First-principles data

PBEsol gives the band of the bend of OH bonded to Si and Zr (one mode per cell) at the reacting site after the step O-SiMe3* + ZrCl4 → O-ZrCl3* + SiMe3Cl (earlier: SiMe3(NMe2) binds at O-H and loses NMe2 as HNMe2) on hydroxylated (101) face of α-cristobalite SiO₂ with 4.9 OH nm⁻² present as single silanols (1.6 nm² cell) (remark: such values missed their lab check in r2SCAN+rVV10; the product may have lower forms) a harmonic vibrational frequency of 1134 1/cm.